Calculated properties

We ran r2SCAN+rVV10 on N2H4 adsorbed on bare Ni(111) (coverage 1.20 per nm², intact) and found that its shortest N-Ni bond length between adsorbate and surface is 2.03 Å, its largest change in N-N bond length on adsorption is 0.029 Å and its maximum adsorption-induced N–H bond length change is 0.009 Å.